FeTaGe (P-62m, No. 189), at the lattice parameters of CrFeGe by r2SCAN → electronic DOS in a window of about ±0.2 eV centered on the Fermi energy 0.325 states/eV per atom, near-EF spin polarization 28.16 %, maximum spin magnetic moment on a single atom 1.458 Bohr magnetons